PET-MAD-S 1.6 (machine-learned potential) predicts that CdSb4 in P21/c has a shear modulus (Hill average) of 11.59 GPa, a Young's modulus (Hill average) of 31.03 GPa and a highest zone-centre vibration of the computed cell of 171.6 cm⁻¹.
PET-OMat-S (machine-learned potential) gives VSiC2 in P63mc a shear modulus (Hill average) of 80.89 GPa, a Young's modulus (Hill average) of 212.6 GPa, an elastic constant C11 of 337.5 GPa, an elastic constant C12 of 108.3 GPa, an elastic constant C13 of 123.2 GPa and an elastic constant C33 of 333.9 GPa.
PET-OMAD-S (machine-learned potential) gives ordered CdGe0.5Si0.5N2 in P21 a shear modulus (Hill average) of 77.58 GPa, a Young's modulus (Hill average) of 201.4 GPa, a Poisson's ratio (Hill average) of 0.298, a longitudinal speed of sound in a polycrystal of 6.506 km/s, a transverse speed of sound in a polycrystal of 3.488 km/s and an elastic Debye temperature of 500.8 K.
MACE-MPA-0 (machine-learned potential) predicts that Fe2Pt3Ni3 in Cmmm has a shear modulus (Hill average) of 94.70 GPa and a Young's modulus (Hill average) of 247.8 GPa.